Computed values

At the r²SCAN shifted to the HSE06 gap level, Ra2LuTaO6 [No. 225] shows a long-wavelength limit of the optical refractive index n_∞ of 2.04, an optical permittivity ε_opt of 4.17, a refractive index at a wavelength of 589 nm of 2.08, a constringence of 39, a direct absorption onset at α = 1 μm⁻¹ of 5.12 eV and a calculated absorption onset relative to the band gap of 0.00 eV.

At the r²SCAN shifted to the HSE06 gap level, CuGaTeS [I212121] shows a long-wavelength limit of the optical refractive index n_∞ of 2.94, an optical permittivity ε_opt of 8.67, a refractive index at a wavelength of 589 nm of 3.36, a Δn (long-wavelength limit) of 0.038, a Δn at 589 nm of 0.048 and a direct absorption onset at α = 1 μm⁻¹ of 1.42 eV.

According to r²SCAN+rVV10 shifted to the HSE06 gap, Ba2InTiSe5 [No. 36] has a long-wavelength limit of the optical refractive index n_∞ of 2.49, an optical permittivity ε_opt of 6.21, a refractive index at a wavelength of 589 nm of 2.76, a Δn (long-wavelength limit) of 0.083, a Δn at 589 nm of 0.342 and a direct absorption onset at α = 1 μm⁻¹ of 2.12 eV.

According to r²SCAN shifted to the HSE06 gap, Mg2C3 [No. 12] has a long-wavelength limit of the optical refractive index n_∞ of 2.62, an optical permittivity ε_opt of 6.88, a refractive index at a wavelength of 589 nm of 2.84, a Δn (long-wavelength limit) of 1.116, a Δn at 589 nm of 1.396 and a direct absorption onset at α = 1 μm⁻¹ of 3.11 eV.

At the r²SCAN shifted to the HSE06 gap level, Ba2Mg7F18 [No. 2] shows a long-wavelength limit of the optical refractive index n_∞ of 1.44, an optical permittivity ε_opt of 2.06, a refractive index at a wavelength of 589 nm of 1.44, a Δn (long-wavelength limit) of 0.007, a Δn at 589 nm of 0.007 and a constringence of 110.

At the r²SCAN+rVV10 shifted to the HSE06 gap level, Rb3SmSc2Te6 [No. 12] shows a long-wavelength limit of the optical refractive index n_∞ of 2.55, an optical permittivity ε_opt of 6.51, a refractive index at a wavelength of 589 nm of 2.94, a Δn (long-wavelength limit) of 0.204, a Δn at 589 nm of 0.432 and a direct absorption onset at α = 1 μm⁻¹ of 2.43 eV.

According to r²SCAN+rVV10 shifted to the HSE06 gap, C4H6ClN3O4 [No. 14] has a long-wavelength limit of the optical refractive index n_∞ of 1.71, an optical permittivity ε_opt of 2.93, a refractive index at a wavelength of 589 nm of 1.75, a Δn (long-wavelength limit) of 0.121, a Δn at 589 nm of 0.131 and a constringence of 27.

At the r²SCAN+U shifted to the HSE06 gap level, CoMn2SiO4 [No. 8] shows a long-wavelength limit of the optical refractive index n_∞ of 2.26, an optical permittivity ε_opt of 5.09, a refractive index at a wavelength of 589 nm of 2.47, a Δn (long-wavelength limit) of 0.170, a Δn at 589 nm of 0.871 and a direct absorption onset at α = 1 μm⁻¹ of 1.69 eV.

At the r²SCAN+rVV10 shifted to the HSE06 gap level, Fr4AuCl3 [No. 65] shows a long-wavelength limit of the optical refractive index n_∞ of 1.78, an optical permittivity ε_opt of 3.16, a refractive index at a wavelength of 589 nm of 1.84, a Δn (long-wavelength limit) of 0.002, a Δn at 589 nm of 0.005 and a constringence of 18.

At the r²SCAN+rVV10 shifted to the HSE06 gap level, Tl3BiSc2Se6 [No. 12] shows a long-wavelength limit of the optical refractive index n_∞ of 3.22, an optical permittivity ε_opt of 10.3, a refractive index at a wavelength of 589 nm of 3.92, a Δn (long-wavelength limit) of 0.105, a Δn at 589 nm of 0.191 and a direct absorption onset at α = 1 μm⁻¹ of 2.03 eV.

According to r²SCAN shifted to the HSE06 gap, Fr2Sn(NH2)6 [No. 147] has a long-wavelength limit of the optical refractive index n_∞ of 1.73, an optical permittivity ε_opt of 2.98, a refractive index at a wavelength of 589 nm of 1.76, a Δn (long-wavelength limit) of 0.040, a Δn at 589 nm of 0.051 and a constringence of 33.

At the r²SCAN+rVV10 shifted to the HSE06 gap level, HgCd2Se3 [No. 9] shows a long-wavelength limit of the optical refractive index n_∞ of 2.74, an optical permittivity ε_opt of 7.52, a refractive index at a wavelength of 589 nm of 2.82, a Δn (long-wavelength limit) of 0.011, a Δn at 589 nm of 0.020 and a direct absorption onset at α = 1 μm⁻¹ of 0.96 eV.